Simulation summary

r2SCAN+rVV10 run on metal-ferroelectric-metal stack of (001)-oriented P4mm PbTiO₃ and Pt(001) electrodes at zero bias, 17 cation planes thick, ending in TiO2, fcc Pt strained to fit the film, abrupt single-domain model, with Hf in place of all the outermost cations at its top interface, polarized away from the top interface, at the interface that the polarization points away from (remark: not checked against measurements) finished: areal density of contacts from the film's O to the electrode's Pt = 13.3 per nm², shortest length of contacts from the film's O to the electrode's Pt = 2.09 Å, mean length of contacts from the film's O to the electrode's Pt = 2.09 Å, areal density of contacts from the film's Hf to the electrode's Pt = 26.6 per nm², shortest length of contacts from the film's Hf to the electrode's Pt = 3.26 Å, mean length of contacts from the film's Hf to the electrode's Pt = 3.26 Å
r2SCAN+rVV10 run on MFM capacitor at V = 0 (film: Pca21 Hf₀.₅Zr₀.₅O₂ (001), both electrodes: Pt (110)), 8 cation planes thick, ordered alloy, fcc Pt strained to fit the film, abrupt single-domain model, polarization counted from cubic fluorite, at the interface that the polarization points away from (remark: not checked against measurements; the electrode is strained by up to 5.7%; an electrode reconstructed) finished: areal density of contacts from the film's O to the electrode's Pt = 10.1 per nm², shortest length of contacts from the film's O to the electrode's Pt = 1.99 Å, mean length of contacts from the film's O to the electrode's Pt = 2.06 Å, areal density of contacts from the film's Hf to the electrode's Pt = 8.8 per nm², shortest length of contacts from the film's Hf to the electrode's Pt = 2.95 Å, mean length of contacts from the film's Hf to the electrode's Pt = 3.42 Å
r2SCAN+rVV10 run on MFM capacitor at 0 V (ferroelectric: Pca21 HfO₂ (111), both electrodes: Pt (111)), 6 cation planes thick, fcc Pt strained to fit the film, abrupt single-domain model, polarization counted from cubic fluorite, at the interface that the polarization points away from (remark: not checked against measurements; an electrode reconstructed) finished: areal density of contacts from the film's O to the electrode's Pt = 8.9 per nm², shortest length of contacts from the film's O to the electrode's Pt = 2.05 Å, mean length of contacts from the film's O to the electrode's Pt = 2.17 Å, areal density of contacts from the film's Hf to the electrode's Pt = 20.1 per nm², shortest length of contacts from the film's Hf to the electrode's Pt = 2.97 Å, mean length of contacts from the film's Hf to the electrode's Pt = 3.35 Å